DFT results

Q: What does hybrid DFT (HSE06) give for Hf3ZrN4 (space group P63/mmc)?
A: The calculated band gap is 0.00 eV.

Q: What does r²SCAN+rVV10 give for CeSe2Y (space group R-3m)?
A: The calculated band gap is 0.00 eV.

Q: What does DFT (r2SCAN) give for Ca2FN (space group R3m)?
A: The calculated band gap is 2.24 eV.

Task: estimate the hybrid DFT (HSE06) result for Ca3EuI2N2 (space group P3m1).
Answer: calculated band gap 1.66 eV

Task: estimate the hybrid DFT (HSE06) result for O6PuRb3Sr2 (space group C2/m).
Answer: calculated band gap 3.10 eV

Q: What does hybrid DFT (HSE06) give for CuGeInSe4 (space group I-4)?
A: The calculated band gap is 1.74 eV.
Measurements on CuGeInSe4 (tetragonal) find a band gap of 1.26 eV.

Q: What does DFT (r2SCAN) give for SrIrAs (space group I41md)?
A: The calculated band gap is 0.00 eV.

Q: What does hybrid DFT (HSE06) give for patronite S4V?
A: The calculated band gap is 2.47 eV.
In the lab, it shows a band gap of 1.0 eV (approximate).

Task: estimate the hybrid DFT (HSE06) result for HgO8Ru2Tl (space group C2/m).
Answer: calculated band gap 0.37 eV

Task: estimate the DFT (r2SCAN) result for Al2Zn7 (space group P-31m).
Answer: calculated band gap 0.00 eV

Q: What does hybrid DFT (HSE06) give for AcAuSi (space group P63/mmc)?
A: The calculated band gap is 0.00 eV.

Q: What does DFT (r2SCAN) give for CoNbRu2 (space group P4/mmm)?
A: The calculated band gap is 0.00 eV.

Task: estimate the hybrid DFT (HSE06) result for AgAuCl6Cs2 (space group Fm-3m).
Answer: calculated band gap 0.00 eV

Task: estimate the hybrid DFT (HSE06) result for Ca2N6NpY3 (space group C2/m).
Answer: calculated band gap 1.70 eV

Q: What does hybrid DFT (HSE06) give for Ca3F2Pb (space group Cmcm)?
A: The calculated band gap is 1.26 eV.

Q: What does hybrid DFT (HSE06) give for KGdSiTe4 (space group P21)?
A: The calculated band gap is 1.82 eV.

Q: What does hybrid DFT (HSE06) give for Cu2GdO4Tm (space group P-3m1) (remark: 4f levels left out)?
A: The calculated band gap is 3.95 eV.

Q: What does DFT (r2SCAN) give for F3LiNa2 (space group Immm)?
A: The calculated band gap is 7.76 eV.

Task: estimate the hybrid DFT (HSE06) result for CeF6NaSr (space group P3).
Answer: calculated band gap 4.84 eV

Task: estimate the r²SCAN+rVV10 result for AuBaScSe3 (space group P21/m).
Answer: calculated band gap 0.38 eV

Task: estimate the hybrid DFT (HSE06) result for EuHgSn (space group P63mc).
Answer: calculated band gap 0.00 eV

Task: estimate the DFT (r2SCAN) result for Ca2InMg (space group Fm-3m).
Answer: calculated band gap 0.00 eV

Q: What does hybrid DFT (HSE06) give for Ac2MnO2Se2 (space group P-4m2)?
A: The calculated band gap is 3.17 eV.

Q: What does DFT (r2SCAN) give for CaIn2Mg2 (space group I4/mmm)?
A: The calculated band gap is 0.00 eV.